DFT results

Calculations on Lu$_\text{Ag}$ in chalcopyrite AgAlTe$_{2}$ (1 of 10 replaced) with PBEsol+D3 (remark: doubtful: it includes the strain energy of another functional's geometry) yield an energy of substitution of 0.67 eV.
Calculations on a thin film exposing the (11$\bar{2}$0) face of AsI$_{6}$Li$_{2}$Tl (around 11 Å in thickness, indices relative to the ordered structure's axes) with DFT-r2SCAN yield a conduction band minimum below the vacuum level of 4.41 eV.
Calculations on the (110) surface of LaPt2SnP (P4/nmm) (8.9 Å film) with DFT-HSE06 yield a DOS near E$_{F}$ (about ±0.2 eV) of 0.495 states/eV per atom.
Calculations on B$_{2}$MoNi(001) (No. 62) (13.4 Å thick film) with DFT-HSE06 (remark: doubtful: it includes the strain energy of another functional's geometry) yield a surface formation energy of 2.21 J/m^2.
Calculations on Ag$_\text{Fe}$ (site 3 of 3) in Fe$_{2}$MnNiPt$_{2}$ (No. 123) (1 of 16 replaced) with DFT-r2SCAN (remark: not the ground state) yield an energy of substitution of 1.13 eV.
With DFT-HSE06, we obtain for PPdSr(11$\bar{2}$0) (No. 187) (6.1 Å thick film) a DOS near E$_{F}$ (about ±0.2 eV) of 0.617 states/eV per atom.
Calculations on Na2LaSbTe4 (P2/m) with DFT (LDA) (remark: doubtful) yield an electron effective mass of 0.22 m_0.
With DFT-r2SCAN, we obtain for As$_{2}$Ni$_{5}$Sn(001) (No. 71) (5.6 Å thick film) a DOS near E$_{F}$ (about ±0.2 eV) of 0.822 states/eV per atom.
With PET-OMat-S (machine-learned potential), we obtain for Al$_{4}$As$_{2}$PSb (No. 82) a V/N of 24.3 Å³ per atom.
Calculations on MnSe$_{4}$SiTl$_{2}$(100) (No. 121) (7.9 Å thick film) with DFT-HSE06 (remark: not the ground state) yield a calculated band gap E$_{g}$ of 1.29 eV.
With HISS, we obtain for MgRh$_{2}$Si(001) (No. 63) (17.5 Å thick film) a DOS near E$_{F}$ (about ±0.2 eV) of 0.308 states/eV per atom.
With HISS, we obtain for Nb$_\text{Mo}$ in La$_{2}$MoO$_{5}$ (No. 87) (1 of 4 replaced) a calculated largest energy gap near the Fermi level of 1.171 eV and a calculated energy separation between the highest filled and lowest empty states of 0.000 eV.
With DFT-HSE06, we obtain for Ga3Al5As6Sb2 (R3m) a calculated largest energy gap near the Fermi level of 0.822 eV and a calculated energy separation between the highest filled and lowest empty states of 0.822 eV.
Calculations on Cu$_{2}$O$_{8}$Pd$_{3}$ (No. 44) with DFT-r2SCAN yield a DOS near E$_{F}$ (about ±0.4 eV) of 0.414 states/eV per atom, a maximum phonon frequency at Γ (simulation cell) of 652.6 1/cm, a ν$_{VRH}$ of 0.318, a v$_{L}$ (polycrystal) of 5.327 km s⁻¹, a polycrystalline shear wave velocity of 2.752 km s⁻¹ and a Θ$_{D}$ (elastic) of 408.0 K.
With DFT-r2SCAN, we obtain for BaSr4SnS6 (C2/m) a formation energy of -2.09 eV per atom.
With DFT-HSE06, we obtain for HfN$_{4}$TiZr$_{2}$(110) (No. 99) (11.2 Å thick film) a work function Φ of 2.15 eV.
Calculations on Pb$_\text{Al}$ in Al (No. 139) (1 of 36 replaced) with PET-OMat-S (machine-learned potential) yield an energy of substitution of 1.47 eV.
Calculations on Bi$_\text{Te}$ (site 1 of 2) in Cd$_{6}$SSe$_{3}$Te$_{2}$ (No. 6) (1 of 8 replaced) with r2SCAN+D3(BJ) (remark: doubtful: it includes the strain energy of another functional's geometry) yield an energy of substitution of 2.11 eV.
Calculations on Rb2PdH2 (I4/mmm) with DFT-PBEsol yield an electron effective mass of 0.32 m_0.
Calculations on an isolated sheet of CrInS$_{3}$ (No. 36) (1 ML) with MS1 yield a magnetization M of 0.60 μ_B/atom.
With DFT-r2SCAN, we obtain for a thin film exposing the (001) face of O$_{3}$Y$_{2}$ (thickness of about 13 Å, with substitution of the outermost Y by Lu) an ionization potential of 4.97 eV.
Calculations on CN$_{4}$NbW$_{4}$ (No. 156) with rev-vdW-DF2 yield a DOS near E$_{F}$ (about ±0.4 eV) of 0.389 states/eV per atom.
Calculations on Sb$_\text{Cu}$ (site 1 of 2) in Ba$_{2}$Br$_{2}$Cu$_{3}$O$_{4}$ (No. 69) (1 of 9 replaced) with DFT-r2SCAN yield a DOS near E$_{F}$ (about ±0.4 eV) of 0.150 states/eV per atom, a spin polarization around the Fermi energy of 10.91 %, a total spin moment per cell of 2.277 Bohr magnetons and a maximum site-projected spin moment of 0.660 Bohr magnetons.
With DFT (LDA), we obtain for Pb$_\text{Sn}$ in D019 SnTi$_{3}$ (No. 194) (1 of 6 replaced) a DOS near E$_{F}$ (about ±0.4 eV) of 1.284 states/eV per atom.